At the HSE06 hybrid DFT level, Ga_Si in beta-SiC (3C polytype, charge 0, spin 1/2, about C3v symmetry, nucleus: C with 4 Si at 1.89 to 1.90 Å, 2.97 Å from the atom with the most spin, mean of 3 alike) shows an isotropic ¹³C hyperfine coupling a of 7.51 MHz, an axial ¹³C hyperfine coupling b (A∥ = a + 2b) of 6.11 MHz, a net spin on the atom (in its Voronoi cell) of 0.054 electrons, a net s spin on the atom (in its PAW sphere) of 0.002 electrons and a net p spin on the atom (in its PAW sphere) of 0.033 electrons.